Simulation summary

| compound | symmetry | system | functional | computed HOMO-LUMO gap [eV] |
|---|---|---|---|---|
| hexagonal SrCuAs | P63/mmc | Sn substitutional on As, with 12.5% tin | DFT-r2SCAN | 0.000 |